Simulation summary

polar orthorhombic hafnium(IV) oxide (space group Pca21, no. 29), Sc–Si defect pair (Sc_Hf–Si_Hf), charge -2, spin 1/2, about C1 symmetry, nucleus: O with 1 Si at 1.70 Å and 2 Hf at 2.09 to 2.24 Å, 1.7 Å from the atom with the most spin by PBEsol on HSE06 geometries (remark: the electron may be partly the host's own) -> isotropic ¹⁷O hyperfine coupling a -36.7 MHz, axial ¹⁷O hyperfine coupling b (A∥ = a + 2b) -6.11 MHz, net spin on the atom (in its Voronoi cell) 0.040 electrons
alpha-Al2O3 (space group R-3c), Ca on Al's site next to interstitial H, charge -1, spin 1/2, about C1 symmetry, nucleus: O with 3 Al at 1.81 to 1.93 Å, 1 H at 1.98 Å and 1 Ca at 2.08 Å, 1.98 Å from the atom with the most spin by PBEsol on HSE06 geometries (remark: this charge is never the stable one) -> isotropic ¹⁷O hyperfine coupling a -49.7 MHz, axial ¹⁷O hyperfine coupling b (A∥ = a + 2b) -9.50 MHz, quadrupole coupling eQVzz/h of ¹⁷O 3.50 MHz, net spin on the atom (in its Voronoi cell) 0.056 electrons